Computed values

DFT-PBEsol run on monoclinic ordered Ga0.25Al0.75P0.25Sb0.75 [Cm, monoclinic], (010) surface, 8.5 Å film finished: γ_surf = 0.6 J/m2
DFT-PBEsol run on C54 titanium disilicide [Fddd, orthorhombic], (001) surface, 4.3 Å film finished: γ_surf = 2.1 J/m2
DFT-PBEsol run on MgPb3 [P-6m2], (11-20) surface, 5.3 Å film (remark: doubtful: it includes the strain energy of another functional's geometry) finished: γ_surf = 0.5 J/m2
DFT-r2SCAN run on monoclinic Sn2Ge4Se3Te3 [Cm, monoclinic], (010) surface, 12.5 Å film (remark: doubtful: it includes the strain energy of another functional's geometry) finished: γ_surf = 0.2 J/m2
PET-MAD-S 1.6 (machine-learned potential) run on cinnabar-type mercury selenide, (10-10) surface, 9.8 Å film finished: γ_surf = 0.4 J/m2
DFT-PBEsol run on orthorhombic WNbO4 [Cmmm, orthorhombic], (010) surface, 7.0 Å film finished: γ_surf = 1.1 J/m2
DFT-PBEsol run on rhombohedral ordered Cs0.5Rb0.5H [R-3m, rhombohedral], (11-20) surface, 10.7 Å film finished: γ_surf = 0.2 J/m2
DFT-r2SCAN run on monoclinic ordered W0.5Mo0.5GeSi [C2/m, monoclinic], (100) surface, 16.0 Å film (remark: doubtful: it includes the strain energy of another functional's geometry) finished: γ_surf = 2.0 J/m2